First-principles data

Calculations on YCuBC in P4/nmm with r2SCAN yield a resistivity ρ at 300 K of 27.9 μΩ·cm.

Calculations on HfVAl6 in P4/mmm, tetragonal with PBEsol yield a resistivity ρ at 300 K of 20.0 μΩ·cm.

Calculations on TiV3In2C2 in P3m1 with PBEsol yield a resistivity ρ at 300 K of 36.6 μΩ·cm.

Calculations on Ni2CuIn in P4/mmm, tetragonal with r2SCAN yield a resistivity ρ at 300 K of 7.7 μΩ·cm.

With r2SCAN, we obtain for LaLuH4 in P4/mmm, tetragonal (1 + 1 superlattice) a resistivity ρ at 300 K of 24.1 μΩ·cm.

With r2SCAN, we obtain for NbPtSi in P63mc (remark: doubtful) a resistivity ρ at 300 K of 158.6 μΩ·cm.

Calculations on Ru5Ni in P-6m2 (on the lattice of Ru5Pt) with PBEsol yield a resistivity ρ at 300 K of 12.8 μΩ·cm.

Calculations on SrCa2LiN in P4/mmm with PBEsol yield a resistivity ρ at 300 K of 24.4 μΩ·cm.

With PBEsol, we obtain for FeSi-type PdAl a resistivity ρ at 300 K of 13.7 μΩ·cm.

Calculations on BaAgAl2Si in Imm2, orthorhombic with PBEsol yield a resistivity ρ at 300 K of 21.8 μΩ·cm.

Calculations on Mg3CuAg2 in P4/mmm, tetragonal (on the lattice of Mg3AuAg2) with r2SCAN yield a resistivity ρ at 300 K of 4.8 μΩ·cm.

Calculations on ZrRuNiZn in Pmmm with PBEsol yield a resistivity ρ at 300 K of 14.7 μΩ·cm.